Cu3TaSe3S (space group R3m, no. 160) / DFT-r2SCAN / mean Bader basin volume V_Bader of Cu: 14.8 Å³ / mean Bader basin volume V_Bader of Ta: 13.9 Å³ / mean Bader basin volume V_Bader of Se: 30.8 Å³ / mean Bader basin volume V_Bader of S: 27.2 Å³
Ti2RhIr (space group Cmmm, no. 65) / DFT-r2SCAN / mean atomic volume: 14.8 Å³ per atom